compound	symmetry	system	functional	remark	result
bare Ru(0001)	-	reaction RuCpEt(CO)2 → C9H9O2Ru* + H* (by C-H scission; RuCpEt(CO)2 = dicarbonyl(cyclopentadienyl)(ethyl)ruthenium) at a full inhibitor layer of bis(dimethylamino)dimethylsilane (bound by SiMe2(NMe2)2 → SiC6H17N2* + ½ H2; 1.9 per nm²), 1.57 nm² cell	optB88-vdW//r2SCAN+rVV10	not checked against measurements; an unconfirmed saddle; the inhibitors move aside, over an unknown barrier	transition-state energy (relative to the separated reactants) 0.59 eV; activation barrier (from the adsorbed state) 1.36 eV; shift of the transition-state energy by the inhibitor (inhibited less uninhibited surface, each at its best site) 2.82 eV
polar orthorhombic (Pca21) HfO$_2$ with La on 12.5% of the cation sites and Mo on 6.25% of the cation sites	-	stress-free cell, one SQS of composition Hf$_{26}$La$_4$Mo$_2$O$_{64}$, uniform +P to -P reversal, polar ↔ spacer layers	r2SCAN	the same calculation in r2SCAN+rVV10 missed its lab check; real films switch at far lower fields	intrinsic coercive field from the path's steepest slope (forward) 10.4 MV/cm; intrinsic coercive field from the path's steepest slope (backward) 16.4 MV/cm
aluminium nitride	-	interstitial iron atom (Fe$_{\mathrm{i}}$), neutral charge state, spin moment 2 μ$_B$, defect density 1×10²⁰ cm⁻³	PBEsol (partly with r2SCAN force constants) + T-matrix and Boltzmann transport	the same calculation in r2SCAN missed its lab check; leaves out scattering by the defect's spin or reorientation	mean phonon-defect scattering rate from the force-constant change alone (2 THz) 0.56 ns⁻¹; mean phonon-defect scattering rate from the force-constant change alone (3 THz) 3.6 ns⁻¹; mean phonon-defect scattering rate from the force-constant change alone (4 THz) 16 ns⁻¹; mean phonon-defect scattering rate from the force-constant change alone (6 THz) 130 ns⁻¹; mean phonon-defect scattering rate from the force-constant change alone (8 THz) 110 ns⁻¹; mean phonon-defect scattering rate from the force-constant change alone (12 THz) 130 ns⁻¹
amorphous SiO2 with 4.1 OH per nm²	-	trimethylgallium adsorbed, 1.45 nm² cell	r2SCAN+rVV10	one patch of a glass that a learned potential made; the slab has a lower form	change in the cell's dipole moment on adsorption (positive if its positive end points outward) 0.13 e Å; zero-point correction to the adsorption energy 0.08 eV; harmonic entropy of adsorption (250 °C, 1 bar) -187 J/(mol K)
the gas-phase reaction Si(OEt)4 → SiH(OEt)3 + MeCHO	-	-	ωB97M(2)//PBE0-D3(BJ)	not checked against measurements	reaction enthalpy at 298 K 181.3 kJ/mol
gallium monoarsenide	-	nitrogen atom occupying an arsenic lattice site (N$_{\mathrm{As}}$), with 1 × 10²⁰ cm⁻³ of charge-neutral defects	PBEsol (partly with r2SCAN force constants) + T-matrix and Boltzmann transport	the same calculation in r2SCAN missed its lab check	lattice thermal conductivity at 200 K 41.0 W/(m K); lattice thermal conductivity at 400 K 20.8 W/(m K); lattice thermal conductivity at 600 K 13.7 W/(m K)
the gas-phase dissociation GaF3(OMe2) → GaF2(OMe2) + F	-	-	ωB97M-V//ωB97X-D3(BJ)	not checked against measurements	bond dissociation energy at 0 K 5.54 eV
loss of C$_2$H$_5$* from Zn(C$_2$H$_5$)* to leave Zn* on the Rh(111) facet	-	-	r2SCAN+rVV10//rev-vdW-DF2	this method puts whole depositions too far uphill; the slab's lower magnetic state isn't used	reaction energy (each species adsorbed separately) -0.15 eV
gaseous AsH2(nPr)	-	-	PBE0-D3(BJ)	-	dipole moment 1.10 D; HOMO energy -7.15 eV; calculated HOMO-LUMO gap 6.85 eV; zero-point energy 288.0 kJ/mol; standard entropy at 298 K 333 J/(mol K); harmonic wavenumber of the strongest infrared band 2185 cm-1
gaseous CF3C≡CH	-	name: 3,3,3-trifluoropropyne	B2GP-PLYP-D3(BJ)//ωB97X-D3(BJ)	-	vertical ionization energy 12.14 eV; adiabatic ionization energy 11.79 eV
O$_2$* → 2 O* on PF$_3$-precovered Ir(111) (2.9 PF$_3$/nm²)	-	periodic surface cell of 1.03 square nanometres	harmonic transition-state theory on rev-vdW-DF2	this method missed its lab check on clean surfaces' barriers	log10 of the forward rate constant in s⁻¹ (200 °C) 11.8; log10 of the forward rate constant in s⁻¹ (300 °C) 12.0; log10 of the forward rate constant in s⁻¹ (400 °C) 12.2; log10 of the backward rate constant in s⁻¹ (300 °C, per site at unit coverages) -7.4
Si(110) at 1 ML H coverage (one H on every top-layer Si)	-	reaction GeH4 → GeH3* + H* (opening one of the surface's Si-Si bonds), 10 Pa gas pressure, 1.25 nm² cell	transition-state theory on r2SCAN+rVV10	this method missed its lab check on sticking probabilities; with estimated vibrations	log10 of the prefactor of the reaction from the adsorbed state in s⁻¹ (250 °C) 11.6; log10 of the rate constant of the reaction from the adsorbed state in s⁻¹ (250 °C) -11.9
tungstenite (tungsten(IV) sulfide)	P6$_3$/mmc	nitrogen–hydrogen defect pair (N$_{\mathrm{S}}$–H$_{\mathrm{i}}$), 2H polytype, at the measured lattice, charge 0, atom: W with 1 N at 2.10 Å and 5 S at 2.40 to 2.41 Å, 2.1 Å from the defect	r2SCAN ΔSCF	such values missed their lab check, which had only other elements	core-level W 4f binding-energy shift (relative to the perfect crystal) 0.06 eV; initial-state part of the W 4f shift (relative to the perfect crystal) 0.05 eV; final-state (screening) part of the W 4f shift (relative to the perfect crystal) 0.01 eV
BaAl2Ge2	I4/mmm	r2SCAN structure	r2SCAN with spin–orbit coupling + Boltzmann transport with a constant mean free path	the same calculation in r2SCAN missed its lab check	apparent carrier density from the size of the mean Hall coefficient at 295 K 0.475 ×10²² cm⁻³; Hall mobility at 295 K per nm of mean free path 2.30 cm²/(V s)
amorphous indium gallium zinc oxide with an atomic ratio of In:Ga:Zn = 1:2:1	-	Ga atom (bonded to 4 O; 2.54 Å from the defect) at interstitial H (charge +1; as a hydroxyl; nearest metals In at 2.5 Å, Ga at 2.5 Å, In at 2.6 Å, Ga at 3.0 Å and Ga at 3.0 Å)	LAK on r2SCAN geometries	such values missed their lab check; a learned potential made the glass; includes a lasting rearrangement of the glass	quadrupole coupling C_Q of ⁷¹Ga -20.2 MHz
the reaction Ru(acac)2(CO)2(g) + AlCl3(g) + 5/2 H2(g) → RuAl(s) + 2 CH3CCC(CH3)O(g) + 2 CO(g) + 3 HCl(g) + 2 H2O(g)	-	acac: acetylacetonate	ωB97M-V with measured sublimation enthalpies and rev-vdW-DF2's formation energy of the solid	this method missed its lab check	reaction enthalpy at 298 K 6.39 eV
gaseous SnClBr	-	name: bromochlorotin	ωB97X-D3(BJ)	-	zero-point energy 0.045 eV
phosphorus substituted for silicon at the coherent interface between C54-phase TiSi$_2$(001) and oxygen-terminated alpha-quartz SiO$_2$(0001)	-	substituting on the most open Si site, one solute atom per 0.59 nm², matched at 1:1 surface cells, rotated by 0.1°, SiO2 strained by -2.9% and -3.4%, with a the shortest axis and c the longest	r2SCAN	not checked against measurements; an idealized interface, with no sites tried inside the SiO2	segregation energy from a substitutional site in bulk TiSi2 (negative if bound) -0.21 eV
amorphous In-Ga-O with In:Ga = 3:1	-	O atom (bonded to 2 In and 1 Ga; 3.94 Å from the defect) at an O vacancy (charge 0; the missing O was bonded to 1 In and 2 Ga; nearest metals Ga at 2.0 Å, In at 2.0 Å, Ga at 2.7 Å, Ga at 3.2 Å and In at 3.5 Å)	HSE06 on r2SCAN geometries	such values missed their lab check; a learned potential made the glass	quadrupole coupling C_Q of ¹⁷O 5.99 MHz
amorphous In-Ga-O with In:Ga = 1:2	-	O atom (bonded to 1 In and 3 Ga; 3.95 Å from the defect) at interstitial H (charge -1; as a hydroxyl; nearest metals Ga at 2.5 Å, In at 2.6 Å, Ga at 2.7 Å, In at 2.7 Å and In at 3.5 Å)	r2SCAN	not checked against measurements; a learned potential made the glass; metals trap two of the electrons, and in HSE06 such forms are almost never as stable as charge +1; includes a lasting rearrangement of the glass; without the cell's charged background, about 0.2 eV higher per unit of positive charge; with the core hole its sign may differ	initial-state O 1s binding-energy shift (relative to its element's mean in the defect-free film) -0.06 eV; initial-state O 1s binding-energy shift (relative to the same atom without the defect) -0.08 eV
CsCl-type IrAl	-	-	r2SCAN	not checked against measurements	ballistic conductance per area (across the (001) plane) 0.324 ×10¹⁵ S/m²; ballistic conductance per area (across the (110) plane) 0.308 ×10¹⁵ S/m²; ballistic conductance per area (across the (111) plane) 0.310 ×10¹⁵ S/m²; ballistic conductance per area (mean over all planes) 0.312 ×10¹⁵ S/m²
isolated neutral Ge–Tl atom pair	-	lowest potential curve found, separated-atom asymptote set to zero	scalar-relativistic CCSD(T)	not checked against measurements; lacks spin-orbit coupling, which matters here	interaction energy (1.1 Å apart) 136.4 eV; interaction energy (1.2 Å apart) 85.99 eV; interaction energy (1.3 Å apart) 54.69 eV; interaction energy (1.4 Å apart) 34.94 eV; interaction energy (1.5 Å apart) 22.26 eV; interaction energy (1.6 Å apart) 14.03 eV
gas-phase reaction [Sb(OEt)3]2 → 2 Sb(OEt)3	-	-	PBE0-D3(BJ)	not checked against measurements	dissociation enthalpy at 298 K 62.2 kJ/mol; reaction entropy at 298 K and 1 bar 240 J/(mol K)
amorphous indium gallium zinc oxide with an atomic ratio of In:Ga:Zn = 4:1:1	-	O atom (bonded to 2 In and 1 Ga; 3.47 Å from the defect) at an O vacancy (charge 0; the missing O was bonded to 2 In and 1 Ga; nearest metals In at 1.6 Å, In at 1.8 Å, Ga at 2.8 Å, In at 3.2 Å and In at 3.9 Å)	LAK on r2SCAN geometries	such values missed their lab check; a learned potential made the glass; includes a lasting rearrangement of the glass	quadrupole coupling C_Q of ¹⁷O 4.47 MHz